* WO3 (Pbcn): HSE06 hybrid DFT computed band gap E_g 2.70 eV [measured: WO3 (P21/c): band gap 2.75 eV (crystalline)]
* ZnGa2GeAs4 (No. 121): HSE06 hybrid DFT computed band gap E_g 1.18 eV
* InAs (indium monoarsenide) (No. 55): G0W0 with spin-orbit coupling computed band gap E_g 0.29 eV [measured: InAs (zincblende, F-43m): band gap 0.35 eV (300 K)]
* Ba5Hf2W2O15 (P-3m1): r2SCAN meta-GGA computed band gap E_g 3.62 eV